Calculated properties

Within r2SCAN+rVV10, Sn3CoF3 (space group R3m, rhombohedral) is found to have a quadrupolar splitting (QS) of tin-119 of 5.25 mm/s.